| Formula | Case | Functional | Surface energy per unit area [J m-2] |
|---|---|---|---|
| hexagonal Tb₂O₃ | (0001) face, film thickness 17.3 Å | SevenNet-0 (machine-learned potential) | 0.77 |